compound  symmetry  system  functional  remark  result
gaseous C3F8⁺  -  doublet, cation of: octafluoropropane  ωB97X-D3(BJ)  -  zero-point energy correction 1.111 eV
gas-phase ligand-exchange reaction ZrCl₄ + SiH₂I₂ → ZrCl₃I + SiH₂ClI  -  -  ωB97X-D3(BJ)  -  internuclear separation of the reacting Zr–Cl bond in the first reactant 2.31 Å; first-reactant Mayer bond order for the Zr–Cl bond that undergoes reaction 1.12; Zr partial charge in the first reactant (Hirshfeld scheme) 0.63 e; internuclear distance of the reacting Si–I bond in the second reactant 2.41 Å; Mayer bond order (MBO) of the reactive Si–I bond in the second reactant 1.18; Hirshfeld (stockholder) charge of silicon in the second reactant 0.24 e
removal of one fluorine atom from an isolated RuF₆ molecule to leave RuF₅  -  -  PBE0-D3(BJ)//ωB97X-D3(BJ)  not checked against measurements  0 K bond dissociation energy 1.70 eV
diffusion of the interstitial C along the Σ3 (111)[1-10] symmetric tilt grain boundary in CsCl-type NiAl  -  -  DFT (r2SCAN)  not checked against measurements  barrier height for diffusive migration along [1-10] 0.91 eV; barrier height for diffusive migration along [11-2] 0.91 eV; migration barrier along the easiest direction, referenced to bulk 0.48 eV; migration barrier in the easiest direction minus the bulk's, plus the segregation energy -0.84 eV
(10-14) NiCl₂ with one additional NiCl₂ unit  -  reaction Ni(CO)* + CO(g) → Ni(CO)2* at the added Ni atom (originally bonded to 4 Cl), 1.44 nm² surface cell  HSE06-D3(BJ)//r2SCAN+rVV10  not checked against measurements; another spin state is close in energy  reaction energy of the ligand's uptake -0.34 eV
splitting of Mo(C₆H₆)(CO)₃* into Mo(C₆H₆)(CO)₂* and CO* on the (110) face of molybdenum with preadsorbed oxygen at 11.4 × 10¹⁴ cm⁻²  -  surface cell area 1.75 nm²  r2SCAN+rVV10//rev-vdW-DF2  the same calculation in rev-vdW-DF2 missed its lab check on clean surfaces' barriers; the layer has a lower arrangement that the search missed; the layer rearranges into a higher form than its reference, and a lower one may exist  apparent activation barrier, referenced to the gas-phase reactant -2.14 eV
Y₂O₃(111) (bixbyite, hydroxylated, bridging OH: 3.1 nm⁻²)  -  surface O atom (bonded to 4 Y; 1.8 Å below the surface's top heavy atom; one of 12 alike)  r2SCAN on r2SCAN+rVV10 geometries  -  O Bader charge (ground state) -1.47 e; Q_Bader of O (final state, incl. core-hole charge) -0.87 e; peak-to-peak variation of the initial-state oxygen 1s shift among like atoms 0.41 eV
4H-silicon carbide  -  O at an interstitial site complexed with O at an interstitial site, 4H polytype, charge -1, spin 1/2, about C1 symmetry, nucleus: Si with 1 O at 1.81 Å and 4 C at 1.90 to 2.00 Å, 2.0 Å from the atom with the most spin  r2SCAN on HSE06 geometries  this charge is never the stable one; the isotropic part lacks core polarization  isotropic hyperfine interaction with the ²⁹Si nucleus 8.30 MHz; anisotropic HF interaction constant b for ²⁹Si (defined by A∥ = a + 2b) -2.34 MHz
amorphous HfO2 with 6.7 OH per nm²  -  reaction O-H* + HfCp(NMe2)3 → O-Hf(C5H5)(NMe2)2* + HNMe2 (HfCp(NMe2)3 = (cyclopentadienyl)tris(dimethylamido)hafnium) at a full inhibitor layer of HCOOH (bound by HCOOH + OH* → CHO2* + H2O; 6.7 per nm²), less one molecule per cell,, 1.19 nm² cell  rev-vdW-DF2//r2SCAN+rVV10  not checked against measurements; a lower path may exist; a surface atom is drawn up, over an unknown barrier; one patch of a glass that a learned potential made; other bonds change too; the top may be a constrained point on the way into the layer  ΔE_TS (vs. separated reactants) 1.24 eV; inhibitor-induced shift in transition-state energy (inhibited minus uninhibited surface, each at its best site) 2.64 eV
dissociation of adsorbed CH₃CH₂CH₂ into adsorbed CH₃CH₂CH and H on Ni(111)  -  -  optB88-vdW//rev-vdW-DF2  not checked against measurements  reaction energy with each species adsorbed separately -0.26 eV
the gas-phase abstraction ZnCl2 + SiCl3 → ZnCl + SiCl4  -  -  ωB97X-D3(BJ)  -  net atomic charge of Zn in the first product by Hirshfeld partitioning 0.33 e; length of the newly formed Si–Cl bond in the second product 2.02 Å; Si–Cl Mayer bond order in the second product (new bond) 1.25; Hirshfeld partial charge q(Si) in the second product 0.34 e
gaseous PtI4  -  name: platinum tetraiodide  CCSD(T)//ωB97X-D3(BJ)  not checked against measurements; includes a large, rough spin-orbit shift  vertical ionization energy 8.50 eV
Mo–Rh pair (neutral atoms, isolated)  -  lowest-lying electronic state obtained  scalar-relativistic r2SCAN  -  highest occupied one-electron energy level at an internuclear separation of 0.3 Å -4.32 eV; highest occupied one-electron energy level at an internuclear separation of 0.35 Å -4.04 eV; highest occupied one-electron energy level at an internuclear separation of 0.4 Å -3.48 eV; highest occupied one-electron energy level at an internuclear separation of 0.45 Å -3.84 eV; highest occupied one-electron energy level at an internuclear separation of 0.5 Å -4.51 eV; highest occupied one-electron energy level at an internuclear separation of 0.6 Å -3.00 eV
gas-phase negative-ion formation process ScBr + e⁻ → Br⁻ + Sc  -  -  PBE0-D3(BJ)//ωB97X-D3(BJ)  not checked against measurements; a ground state's spin is unsure  thermodynamic energy threshold E_thr at 0 K 0.83 eV
an isolated pair of neutral Sb and Te atoms  -  lowest electronic state found, relative to the separate atoms  scalar-relativistic r2SCAN  not checked against measurements  interatomic potential energy U(r) at r = 2.4 Å -2.540 eV
the gas-phase dissociative ionization e⁻ + InBr3(PMe3) → InBr2(PMe3)⁺ + Br + 2 e⁻  -  -  r2SCAN-D4//ωB97X-D3(BJ)  not checked against measurements  thermodynamic energy threshold E_thr at 0 K 9.74 eV
3R-MoS2  R3m  B on Mo's site, in the growth that favours it most, with chemical potentials relative to the elements of -0.75 eV for B and -2.38 eV for Mo  r2SCAN+rVV10 with HSE06 band edges  not checked against measurements  formation energy E_f of the defect with charge +1 for a Fermi level at the top of the valence band 3.92 eV; formation energy E_f of the defect with charge 0 for a Fermi level at the top of the valence band 3.70 eV; formation energy E_f of the defect with charge -1 for a Fermi level at the top of the valence band 4.09 eV; formation energy E_f of the defect with charge -2 for a Fermi level at the top of the valence band 5.13 eV; energy of defect formation with the Fermi level at the gap centre 3.38 eV
amorphous indium gallium zinc oxide with an atomic ratio of In:Ga:Zn = 10:1:1  -  In atom (bonded to 6 O at 2.05 to 2.28 Å), undefected host, quenched structure no. 3  LAK on r2SCAN geometries  such values missed their lab check, which had only other elements; a learned potential made the glass  indium-115 quadrupolar coupling C_Q -245 MHz
free-standing (011) slab of monoclinic (P21/c) Hf₀.₅Zr₀.₅O₂ with 6 cation layers  -  bare, with alternating planes of hafnium and zirconium  r2SCAN+rVV10  not checked against measurements  layer-averaged bond length for cation layer 1 (layer 1 outermost, both faces averaged) 2.069 Å; layer-averaged bond length for cation layer 2 (layer 1 outermost, both faces averaged) 2.129 Å; layer-averaged bond length for cation layer 3 (layer 1 outermost, both faces averaged) 2.134 Å
a-C:H network whose H atomic fraction is 36% (represented by C₉₆H₅₄)  -  one He atom, solute at rest in its lowest-energy site in one amorphous cell, centred 2.92 Å from the nearest atom of the solute-free host, minimum solute–host separation r(He–H) = 2.92 Å  r2SCAN+rVV10  the glass is a bond-switching model  Bader atomic charge Q(He) -0.01 e; maximum displacement magnitude among the glass matrix atoms 0.01 Å; glass strain energy 0.00 eV
the gas-phase reaction Cd(NEtMe)2 → CdH(NEtMe) + MeN=CHMe  -  -  CCSD(T)//PBE0-D3(BJ)  not checked against measurements  enthalpy of activation at 298 K (one step) 168.9 kJ mol⁻¹
single Re atom on suspended graphene with a one-ring pore (six C atoms removed) and O substituted at its 6 rim sites  -  -  rev-vdW-DF2 on r2SCAN+rVV10 geometries  the same calculation in r2SCAN+rVV10 missed its lab check  ΔE_TS for passing through the sheet (ref. adatom on pristine sheet) 0.35 eV
β-silicon nitride  -  Ir on the Si site, total spin moment of 1 μB in the 0 charge state and 2 μB in the -1 charge state  DD-r2SCAN  the spin is unsure  acceptor level (-/0) above E_v 3.18 eV; acceptor level (-/0) below E_c 3.77 eV
clean (110) surface of rutile-phase TiO₂ following HBr adsorption to a coverage of 7.8 molecules/nm²  -  removal of one surface atom as H2O(g), 1.15 nm² surface cell  rev-vdW-DF2//r2SCAN+rVV10  not checked against measurements; an upper bound; sensitive to the slab's thickness  minimum removal energy over the sites sampled, any ligands coming from the surface 0.80 eV